Computed values

Crystal, Space group, System, Functional, Remark, Result
CuAgP₂Se₂, Pmc2₁, -, r2SCAN+D3(BJ), -, D(E) averaged from about 0.4 eV below to about 0.4 eV above E_F 0.154 states/eV per atom
Pt₂PdSi₄, R3̄m, "Ir dopant on a Pt site (Ir_Pt), 1-in-8 replacement", optB86b-vdW, -, D(E) averaged from about 0.4 eV below to about 0.4 eV above E_F 0.333 states/eV per atom
PdAu₂In, P4/mmm, -, r2SCAN+SOC, -, D(E) averaged from about 0.4 eV below to about 0.4 eV above E_F 0.384 states/eV per atom
W₂IrCo, P4/mmm, "Ni dopant on a Co site (Ni_Co), 1-in-8 replacement", DFT-r2SCAN, -, D(E) averaged from about 0.4 eV below to about 0.4 eV above E_F 0.509 states/eV per atom
CaCoSi, P4/nmm, "Mn dopant on a Co site (Mn_Co), 1-in-8 replacement", r2SCAN+rVV10, -, D(E) averaged from about 0.4 eV below to about 0.4 eV above E_F 0.597 states/eV per atom
Zr₃Ti₃GaBiSb, P6̄, -, TM, -, D(E) averaged from about 0.4 eV below to about 0.4 eV above E_F 0.573 states/eV per atom
Ca₃Pd₂Sn₃, P1̄, -, DFT-r2SCAN, -, D(E) averaged from about 0.4 eV below to about 0.4 eV above E_F 0.371 states/eV per atom
rock-salt chromium mononitride, -, "Ge dopant on a Cr site (Ge_Cr), 1-in-16 replacement", DFT-PBEsol, not the ground state, D(E) averaged from about 0.4 eV below to about 0.4 eV above E_F 0.895 states/eV per atom; spin polarization around the Fermi energy 49.79 %; total spin magnetic moment of the cell 29.1 μB; largest on-site spin moment 1.764 μB
La₃YSb₄, Cmmm, "neutral He at an interstitial site (Heᵢ), calculated in a cell of 32 atoms", DFT-r2SCAN, -, D(E) averaged from about 0.4 eV below to about 0.4 eV above E_F 0.106 states/eV per atom
La₂CoPt₃Ge₄, C222, "Au dopant on a Pt site (Au_Pt) (4-fold site), 1-in-9 replacement", HISS, -, D(E) averaged from about 0.4 eV below to about 0.4 eV above E_F 0.342 states/eV per atom; spin polarization around the Fermi energy -5.99 %; total spin magnetic moment of the cell 5.686 μB; largest on-site spin moment 1.942 μB
TiFeSi, Pnma, -, DFT-r2SCAN, -, D(E) averaged from about 0.4 eV below to about 0.4 eV above E_F 0.413 states/eV per atom
PdBiS, P2₁3, "neutral Pd on the S site (Pd_S), calculated in a cell of 24 atoms", DFT-HSE06, -, D(E) averaged from about 0.4 eV below to about 0.4 eV above E_F 0.306 states/eV per atom
Sr₂NiGe, R3m, "Zn dopant on a Ge site (Zn_Ge), 1-in-7 replacement", DFT-HSE06, -, D(E) averaged from about 0.4 eV below to about 0.4 eV above E_F 0.591 states/eV per atom
TiPt₈, I4/mmm, "Lu dopant on a Pt site (Lu_Pt) (next to 10 Pt and 2 Ti), 1-in-24 replacement", DFT-HSE06, -, D(E) averaged from about 0.4 eV below to about 0.4 eV above E_F 0.570 states/eV per atom
Sc₃Ru₂Au, P4/mmm, "neutral Sc monovacancy (V_Sc) (13-fold site), calculated in a cell of 24 atoms", DFT-PBEsol, -, D(E) averaged from about 0.4 eV below to about 0.4 eV above E_F 0.512 states/eV per atom
2H-NbS2, P63/mmc, "Re substituting for Nb, 12.5% Re", GFN1-xTB (tight binding), doubtful: it relaxed to a cell whose proportions differ from the given one's by over 8%, D(E) averaged from about 0.4 eV below to about 0.4 eV above E_F 0.844 states/eV per atom